InGaZnO₄ in the amorphous phase, Zn atom (bonded to 4 O; 3.42 Å from the defect) at interstitial H (charge +1; as a hydroxyl; nearest metals In at 2.6 Å, In at 2.7 Å, Ga at 3.0 Å, Ga at 3.0 Å and Zn at 3.4 Å) / DFT-r2SCAN (remark: such values missed their lab check; a learned potential made the glass) / ⁶⁷Zn quadrupolar coupling constant C_Q: 24.6 MHz / electric field gradient asymmetry parameter: 0.30